Calculated properties

According to r2SCAN+rVV10, the reaction As-Se + HF → As-F + H-Se of one molecule with one As-Se bond in As₂Se₃ (amorphous) (product structure from scission of a representative 2.41 Å bond in a 94° As–Se–As bridge, target As originally bound to 3 Se, departing Se to 2 As) (remark: a learned potential made the glass) has a Bader charge of the attacked As of 0.92 e, a Bader charge of the leaving Se of -0.13 e, a Bader charge of the molecule's F of -0.72 e and a Bader charge of the transferred H of -0.02 e.